Si, substitutional gold dopant adjacent to a substitutional carbon dopant, charge -1, spin 1, about C3v symmetry, nucleus: Si with 4 Si at 2.35 to 2.37 Å, 3.82 Å from the atom with the most spin, mean of 6 alike
functional: DD-PBE0 on HSE06 geometries
net spin on the atom (in its Voronoi cell): 0.044 electrons

monoclinic HfO$_{2}$ [P2$_{1}$/c], nickel interstitial, charge +1, spin 1/2, about Ci symmetry, nucleus: Hf with 7 O at 2.04 to 2.25 Å, 3.78 Å from the atom with the most spin, mean of 2 alike
functional: HSE06
net spin on the atom (in its Voronoi cell): 0.002 electrons
net d spin on the atom (in its PAW sphere): 0.002 electrons

4H-SiC, boron substituting for carbon, 4H polytype, charge 0, spin 1/2, on the quasi-cubic site of C, about C1 symmetry, nucleus: Si with 4 C at 1.88 to 1.90 Å, 4.77 Å from the atom with the most spin, mean of 2 alike
functional: DD-PBE0 on HSE06 geometries
net spin on the atom (in its Voronoi cell): 0.013 electrons

β-Si$_{3}$N$_{4}$, nitrogen-site vacancy adjacent to a hydrogen interstitial, charge -1, spin 1/2, on the N site with 3 Si at a mean 1.74 Å, about C1 symmetry, nucleus: Si with 1 H at 1.58 Å and 3 N at 1.74 to 1.77 Å, with the most spin
functional: DD-PBE0 on HSE06 geometries
remark: this charge is never the stable one
net spin on the atom (in its Voronoi cell): 0.294 electrons

alpha-quartz SiO$_{2}$ [P3$_{2}$21], boron interstitial, charge +2, spin 1/2, about C1 symmetry, nucleus: Si with 4 O at 1.58 to 1.77 Å, 2.86 Å from the atom with the most spin
functional: HSE06
remark: this charge is never the stable one
net spin on the atom (in its Voronoi cell): 0.014 electrons
net s spin on the atom (in its PAW sphere): 0.005 electrons
net p spin on the atom (in its PAW sphere): 0.007 electrons
net d spin on the atom (in its PAW sphere): 0.002 electrons

rutile SnO2 [P42/mnm], vacancy of Sn, charge -3, spin 1/2, about C1 symmetry, nucleus: Sn with 6 O at 2.01 to 2.08 Å, 2.06 Å from the atom with the most spin
functional: PBEsol on HSE06 geometries
net spin on the atom (in its Voronoi cell): -0.006 electrons

zircon-type HfSiO$_{4}$, oxygen-site vacancy adjacent to an oxygen-site vacancy, charge +1, spin 1/2, about C2v symmetry, nucleus: Hf with 6 O at 2.09 to 2.21 Å, 2.93 Å from the atom with the most spin
functional: PBEsol on HSE06 geometries
net spin on the atom (in its Voronoi cell): 0.112 electrons

Si2N2O [Cmc21], C on N's site next to interstitial H, charge -1, spin 1/2, about C1 symmetry, nucleus: Si with 1 O at 1.63 Å, 2 N at 1.73 to 1.75 Å and 1 C at 1.77 Å, 2.65 Å from the atom with the most spin
functional: HSE06
remark: this charge is never the stable one
net spin on the atom (in its Voronoi cell): 0.028 electrons
net s spin on the atom (in its PAW sphere): -0.001 electrons
net p spin on the atom (in its PAW sphere): 0.004 electrons
net d spin on the atom (in its PAW sphere): 0.009 electrons